Computed values

r2SCAN predicts that an In atom (bonded to 6 O at 2.01 to 2.37 Å) in amorphous 2:3:1 indium-gallium-zinc oxide (defect-free quenched configuration #6) (remark: such values missed their lab check, which had only other elements; a learned potential made the glass) has a ¹¹⁵In quadrupolar coupling constant C_Q of -310 MHz and an EFG asymmetry parameter η of 0.58.
RPBE at r2SCAN's lattice gives a B–vacancy defect pair (B_Al–V_N) in AlN (charge +1, Cs symmetry, local vibrational mode: the 2nd highest of 2) (remark: may lie within the host's longitudinal optical band) a harmonic vibrational frequency of 959 cm⁻¹.
rev-vdW-DF2//r2SCAN+rVV10 gives the ligand transfer F* + SiCl2(CH3)2 → Cl* + SiFCl(CH3)2, which hands Cl to a top Sc atom (originally bonded to 5 F) on fivefold site of ScF3(100) (A = 1.62 nm² per surface cell) (remark: not checked against measurements) a most strongly bound state energy found, relative to the isolated reactants of -1.30 eV and a ΔE (most strongly bound state found → separated products) of 1.00 eV.
r2SCAN molecular dynamics gives the nitrogen recoil atom in Si3N4 (β-Si3N4, PKA on a threefold axis and bonded to 3 Si, 182-atom supercell, 0 K, recoil direction ~3° from [10-10], 6° from the direction to a bonded neighbor, impact parameter 0.2 Å with the Si atom 1.7 Å ahead, single trajectory, recoil energy 46.9 eV) a PKA kinetic energy at t = 294.29 fs of 0.06 eV.
rev-vdW-DF2 gives Rh(EtCp)(chd) adsorbed on Rh(100) (chd: 1,3-cyclohexadiene) a nearest surface Rh distance from adsorbate C of 2.17 Å, a longest intra-adsorbate C-C bond length of 1.54 Å and a longest Rh–C bond in the adsorbed species of 2.48 Å.
r2SCAN with half a core hole predicts that an O atom (neighbours Zn at 2.03 Å (which has 4 O), In at 2.10 Å (5 O), Zn at 2.17 Å (5 O), In at 2.17 Å (6 O); 3.36 Å from the defect) at an O vacancy (charge 0; the missing O was bonded to 2 In and 2 Zn; nearest metals Zn at 1.4 Å, In at 1.8 Å, Zn at 1.9 Å, In at 2.5 Å and In at 3.5 Å) in amorphous 2:1:3 indium-gallium-zinc oxide (remark: such values missed their lab check; a learned potential made the glass) has a shift in the O K-edge absorption threshold with respect to the same atom without the defect of -0.47 eV and an O K-edge NEXAFS centroid shift referenced to the same atom without the defect of 0.07 eV.
r2SCAN gives an O atom (bonded to 2 Ga and 1 Zn; 3.84 Å from the defect) at an O vacancy with one H 3.8 Å away (charge -1; as H on metal; the missing O was bonded to 3 Ga; the metals nearest to the vacant site are Ga at 1.4 Å, In at 2.1 Å, Zn at 2.4 Å, Ga at 3.3 Å and Ga at 3.4 Å) in amorphous 1:3:2 indium-gallium-zinc oxide (remark: not checked against measurements; a learned potential made the glass; metals trap two of the electrons, and in HSE06 such forms are almost never as stable as charge +1; without the cell's charged background, about 0.2 eV higher per unit of positive charge; with the core hole its sign may differ) an initial-state O 1s core-level binding energy shift relative to the O average in the defect-free film of 0.62 eV and a ΔE_B(O 1s, initial state) with respect to the same site in the defect-free cell of -0.01 eV.
harmonic transition-state theory on RPBE//rev-vdW-DF2 gives iodine loss from adsorbed CH3CH2I (CH3CH2I* → C2H5* + I*) on the Ru(0001) slab carrying 1.9 preadsorbed C5H4Me groups per nm² (lateral cell area: 1.59 nm²) (remark: further bonds break past the saddle) a log10 k_fwd (s⁻¹) at 200 °C of 10.7, a log10 k_fwd (s⁻¹) at 300 °C of 11.1, a log10 k_fwd (s⁻¹) at 400 °C of 11.3 and a lg(k_rev/s⁻¹) at 300 °C, site-normalised, unit coverages of 0.2.
HSE06-D3(BJ)//r2SCAN+rVV10 predicts that the reaction Zr* + 4 F* + H2O(g) → Zr vacancy + ZrF3(OH)(g) + HF(g) at a top Zr atom (originally bonded to 6 F) on β-ZrF4(100) (1.54 nm² cell) (remark: r2SCAN+rVV10 missed its lab check on which materials etch) has an overall reaction energy per atom removed of 3.58 eV.
harmonic transition-state theory on r2SCAN+rVV10//rev-vdW-DF2 gives the reaction NiCp2* → Ni(Cp)* + (Cp)* on Ni/Si-terminated NiSi(111) precovered with 1.3 (Cp) per nm² (lateral cell area: 1.54 nm²) (remark: the same calculation in rev-vdW-DF2 missed its lab check on clean surfaces' barriers; any barrier to entering the layer is left out; the saddle is mainly another motion than the bond's breaking; may be too fast, as any rise to the separated fragments isn't counted) a log10 of the reactive uptake coefficient at 300 °C, excluding site blocking by the layer of -2.2.
r2SCAN+rVV10//rev-vdW-DF2 gives the reaction 2 Ni(CH2CHCH2)Cp(g) + 7 Al(CH3)3(g) + 17/2 H2(g) → Ni2Al3(s) + 2 Al(CH2CHCH2)(CH3)2(g) + 2 AlCp(g) + 17 CH4(g) (remark: this method missed its lab check, putting depositions too far uphill) an E_elec(products) − E_elec(reactants) of -14.65 eV, a Gibbs free energy change at 200 °C for gaseous reactants and products each at 1 bar of -13.74 eV, a Gibbs free energy change at 300 °C for gaseous reactants and products each at 1 bar of -13.85 eV and a Gibbs free energy change at 400 °C for gaseous reactants and products each at 1 bar of -13.89 eV.
HSE06 on r2SCAN geometries predicts that an O atom (bonded to 2 Ga and 1 Zn; 3.09 Å from the defect) at an O vacancy holding one H (charge -1; as H on metal; the missing O was bonded to 2 Ga and 1 Zn; nearest metals Ga at 1.7 Å, Zn at 1.9 Å, Ga at 2.5 Å, Zn at 3.2 Å and Ga at 3.3 Å) in amorphous In-Ga-Zn oxide (In:Ga:Zn = 1:3:6) (remark: such values missed their lab check; a learned potential made the glass; it may ionize in a larger cell; metals trap two of the electrons, and in HSE06 such forms are almost never as stable as charge +1) has a ¹⁷O quadrupolar coupling constant C_Q of -4.74 MHz.
HSE06 gives a near-interface O vacancy in a-Al2O3/β-Ga2O3(-201) (1.4 Å deep in the a-Al2O3 layer measured from interface 1, bonded to 3 Al) (remark: one site in one model; shallow levels aren't counted; a lower structure may be missing) a stable charge with the Fermi level at the VBM of β-Ga2O3 of 2 e and a lowest-formation-energy charge state, E_F at CBM of β-Ga2O3 of 0.00 e.
PBEsol ΔSCF on r2SCAN+rVV10 geometries predicts that a Ga atom (in CH3Ga; bonded to C, and to 4 O of the surface) of the adsorbed product of the step O-H* + O-GaMe2* → (O)2GaMe* + CH4 (earlier: GaMe3 binds at O-H and loses Me as CH4) on SnO2(110) (rutile), hydroxylated, with 4.7 terminal OH/nm² and 4.7 bridging OH/nm² (0.78 nm⁻² coverage) (remark: not checked against measurements; the product may have lower forms) has a Ga 2p3/2 binding energy shift relative to Ga bonded to 3 C in gas-phase trimethylgallium of -0.23 eV.
DD-r2SCAN gives a Na–vacancy defect pair (Na_Zn–V_O) in ZnO (μ_tot(q = 0) = 1 μB, μ_tot(q = -1) = 0 μB) (remark: one charge is never the lowest (negative U); such values missed their lab check) a vertical optical transition energy for electron ionization at q = -1 of 2.01 eV and a vertical PL energy, valence band hole captured by the defect at q = -1 of 1.34 eV.
HSE06 on r2SCAN geometries predicts that an O atom (bonded to 2 In and 1 Ga; 2.80 Å from the defect) at interstitial H (charge -1; as H on metal; nearest metals Zn at 1.6 Å, In at 2.0 Å, In at 2.7 Å, Ga at 3.1 Å and In at 3.4 Å) in amorphous In-Ga-Zn oxide (In:Ga:Zn = 3:1:1) (remark: such values missed their lab check; a learned potential made the glass; usually not the lowest form at this charge) has a ¹⁷O quadrupolar coupling constant C_Q of 5.33 MHz.
LDA on r2SCAN+rVV10 geometries predicts that a shorted capacitor of monoclinic (P21/c) HfO2 (001) between Ta-ended TaN(111) electrodes (8 cation planes thick, clamped to the polar phase's lattice, twofold axis a along the polar phase's long axis, rock-salt TaN strained to fit the film, abrupt single-domain model) (remark: not checked against measurements; an electrode reconstructed in the reference capacitor) has an E(capacitor) − E(same capacitor, polar film) of -21 meV per formula unit and an interface-and-field contribution to the energy relative to the polar capacitor of 0.24 J/m2.
r2SCAN ΔSCF on r2SCAN+rVV10 geometries gives a Cl atom (bonded to Nb, and to Hf of the surface; Cl-Nb 2.51 Å, Cl-surface Hf 2.61 Å) of intact adsorbed NbCl5 on hydroxylated (-111) surface of monoclinic HfO2 with 2.3 terminal and 2.3 bridging OH groups per nm² (0.76 nm⁻² coverage) (remark: its lab check passed, but had no case like this; a bond of the surface opens) a Cl 2p3/2 core ionization energy (relative to the vacuum level of the surface with no adsorbate, calibrated using one experimental peak) of 204.07 eV.
rev-vdW-DF2 gives the band of the O-H stretch of hydrogen-bonded OH bonded to Hf and Si (one mode per cell) at the reacting site before the step O-HfI3* + NH3 → O-HfI2(NH2)* + HI (earlier: HfI4 binds at O-H and loses I as HI) on α-cristobalite SiO2(101) with 4.9 single silanols per nm² (1.6 nm² cell) (remark: such values missed their lab check in r2SCAN+rVV10) a harmonic frequency of 3341 cm⁻¹.
HSE06 on r2SCAN geometries gives the recoil ejection of SiBr from the surface of Si(111) with an on-top H monolayer (one per top Si) in which Br replaces H at an areal density of 7.8 nm⁻² (outward momentum normal to the surface imparted to the entire SiBr moiety, attached via 3 Si–Si bonds with its Si lying 2.23 Å beneath the topmost atom, 1.15 nm² simulation cell, 0 K) (remark: the same calculation in r2SCAN missed its lab check on differences between elements' cohesive energies) an E_removal (neutral SiBr to infinite separation, unrelaxed) of 6.12 eV.
r2SCAN on HSE06 geometries gives W substituting for Zr in monoclinic ZrO2 (P21/c, No. 14) (charge 0, spin 1, about C1 symmetry, nucleus: Zr with 7 O at 2.06 to 2.26 Å, 3.45 Å from the atom with the most spin) (remark: not checked against measurements) an e²qQ/h (⁹¹Zr) of -22.6 MHz.
transition-state theory on r2SCAN+rVV10 predicts that the reaction GaCl3(g) → GaCl2* + Cl* (dissociative adsorption; GaCl2 goes to the P atom and Cl to the Ga atom) at two bonded surface atoms (bare Ga and bare P) on clean GaP(110) (1.25 nm² cell) (remark: this method missed its lab check on barriers) has a lg(k/s⁻¹) for passage over the barrier from the adsorbed state at 400 °C of 6.8, a lg(k/s⁻¹) for passage over the barrier from the adsorbed state at 550 °C of 8.0 and a lg(k/s⁻¹) for passage over the barrier from the adsorbed state at 700 °C of 8.8.
PBEsol with a finer k-mesh on r2SCAN+rVV10 geometries predicts that a shorted capacitor of polar (Pca21) Hf0.5Zr0.5O2 (001) between Ta-ended TaN(111) electrodes (8 cation planes thick, ordered alloy, rock-salt TaN strained to fit the film, abrupt single-domain model, polarization counted from cubic fluorite, with 1 O removed for each outermost cation at its top interface, polarized away from the top interface) (remark: the same calculation in HSE06 missed its lab check) has a Schottky barrier for electrons Φ_Bn (P away from the contact) of 1.26 eV, an n-type SBH (polarization into the interface) of 1.59 eV, a hole Schottky barrier height with polarization pointing away from the interface of 2.79 eV and a p-type Schottky barrier with polarisation pointing towards the interface of 2.47 eV.
HSE06 gives Ta at an interstitial site in Ga3AlP4 (P-43m, No. 215) (atomically ordered alloy) (remark: a lower state may be missing; this method missed its lab check on levels) a zero-phonon transition energy for electron capture by the q = +2 defect of 1.25 eV, a relaxation energy for electron capture in charge state +2 of 0.16 eV, a mean phonon energy of the q → q − 1 electron-capture transition with q = +2 of 30 meV, a lower-bound estimate of the Huang–Rhys parameter S for electron trapping in charge state +2 of 5.1, a classical barrier for electron capture by multiphonon emission at a center of charge +2 of 1.92 eV and a peak emission energy E_em for electron capture at charge +2 (if radiative) of 1.09 eV.